Calculations on Sc4ZrLi5 (P4/mmm) with PET-OMAD-S (machine-learned potential) yield a heat of formation of 0.25 eV/atom.